DFT results

Mn7As8 [Fm-3m] by r²SCAN => volume 18.4 Å³/atom
tetragonal Ti2Ba3O6Br [P4/nmm] by r²SCAN+rVV10 => volume 16.2 Å³/atom
Mg4Pd5Sb4 [R3m] by r²SCAN+rVV10 => density 7.33 g/cm³, energy above competing phases 8 meV/atom, cohesive energy 3.76 eV/atom, states at Fermi level 0.35 per eV per atom
monoclinic Nb5CrSe8 [Pm] by r²SCAN (remark: the magnetic order is undecided) => largest atomic moment 2.67 μB, magnetisation 0.05 T, size of the spin polarisation at Fermi level 5 %, lead of parallel spins over the best other order 1 meV per magnetic atom
hexagonal Bi8Mn9 [P-6m2] by r²SCAN => energy of formation 0.00 eV/atom
triclinic Te3S2O15 [P-1] by r²SCAN+D4 => bulk modulus 45 GPa
tetragonal Sn2TlMg2As5 [P-4] by r²SCAN+rVV10 => bulk modulus 53 GPa
Pt4AlSnGe2 [Cmc21] by r²SCAN => density 13.09 g/cm³, energy above competing phases 37 meV/atom, cohesive energy 5.29 eV/atom, states at Fermi level 0.21 per eV per atom
cubic yttrium tungstate(210) surface [P213] by r²SCAN (remark: perhaps lowered by a distortion) => surface energy 0.65 J/m2
tetragonal WSi [P4/mmm] by r²SCAN => density 12.53 g/cm³, energy above competing phases 18 meV/atom, cohesive energy 6.54 eV/atom, states at Fermi level 0.29 per eV per atom
orthorhombic CaNa2Cl4 [Pbam] by r²SCAN => density 2.19 g/cm³, energy above competing phases 13 meV/atom, cohesive energy 3.70 eV/atom
Hf4Ga3 [I-43d] by r²SCAN (remark: the magnetic order is undecided) => net moment 0.15 μB/atom
tetragonal Sc2CsSb2 [I4/mmm] by r²SCAN+rVV10 (remark: the magnetic order is undecided) => net moment 0.00 μB/atom
monoclinic Ni4Ge3Si(012) surface [P21/m], no spin by r²SCAN+rVV10 => surface energy 1.67 J/m2
triclinic Nb4InCs11Te4S12 [P1] by r²SCAN+rVV10 => volume 37.7 Å³/atom
hexagonal Ta3Li2N4 [P63/mmc] by r²SCAN => density 11.50 g/cm³, energy above competing phases 99 meV/atom, cohesive energy 6.28 eV/atom, states at Fermi level 0.36 per eV per atom
monoclinic GaEu3O [P21/m] by r²SCAN => net moment 0.00 μB/atom
orthorhombic Fe2Bi2Ca3O9 [Cmc21] by r²SCAN => share of the equilibrium shape on its main form of face 89 %
rhombohedral Zr2Cu3N2S3 [R3m], element: Cu, temperature: 600, vacancies: 4 by PET-MAD corrected by r²SCAN, by classical dynamics => log10 of Cu's tracer diffusion coefficient (or its upper limit) at 600 K with 4% of its sites empty, in dynamics under a potential corrected by DFT -7.00 cm²/s
tetragonal AgBa10Na9Te10F10 [P-4] by r²SCAN+rVV10 => density 4.89 g/cm³, energy above competing phases 14 meV/atom, cohesive energy 4.24 eV/atom
hexagonal Fe3Hf2Si [P63/mmc] by r²SCAN => volume 14.2 Å³/atom
ScGaO3 [R-3] by HSE06+D3 => energy of formation -2.88 eV/atom
Ti4GeSi7 [I212121], (012) surface by r²SCAN => work function 4.29 eV
orthorhombic Ni9SiB2 [Pnma] by r²SCAN => energy of formation -0.25 eV/atom